First-principles data

Mn6ZnGaC2 [P4/mmm] was studied in SCAN, where its total magnetic moment per atom equals 1.33 Bohr magnetons per atom. Fe3Zr2Ge [P6_3/mmc] (↑↓↑↓ spin stacking of (0001) planes) was studied in r2SCAN, where its total magnetic moment per atom equals 0.00 Bohr magnetons per atom. ZnMnTe2 [R3m] was studied in HSE06 (remark: not the ground state), where its total magnetic moment per atom equals 1.25 Bohr magnetons per atom. Mn2Fe3Ni7 [Fmmm] (+1% biaxial strain in the (001) plane) was studied in LDA, where its total magnetic moment per atom equals 1.39 Bohr magnetons per atom.